Calculated properties

Q: What does HSE give for Cs3Hg2Cl7 in Amm2?
A: The calculated minimum direct band gap is 3.87 eV, the density ρ is 4.34 g/cc and the ΔE vs. competing phases is 33 meV per atom.

Task: estimate the HSE result for Li₂ZnO₂ in I4₁/acd.
Answer: calculated minimum direct band gap 3.44 eV

Task: estimate the HSE result for Zn2ThSiN4 in I-42m.
Answer: calculated minimum direct band gap 2.83 eV, density ρ 7.77 g/cc and ΔE vs. competing phases 62 meV per atom

Q: What does r²SCAN give for PtSi₃P₂ in P1?
A: The calculated minimum direct band gap is 1.35 eV.

Q: What does HSE give for Li2SrAs2 in I4/mmm?
A: The calculated minimum direct band gap is 0.97 eV.

Task: estimate the HSE result for Li₂Y₂CdTe₅ in R3m.
Answer: calculated minimum direct band gap 2.03 eV, density ρ 5.01 g/cc and ΔE vs. competing phases 27 meV per atom

Q: What does HSE give for Na₃NbSe₄ in P4̄3m?
A: The calculated minimum direct band gap is 3.44 eV, the density ρ is 2.16 g/cc and the ΔE vs. competing phases is -17 meV per atom.

Task: estimate the r2SCAN+D4 result for H₂SeO₃ in P1̄.
Answer: calculated minimum direct band gap 4.96 eV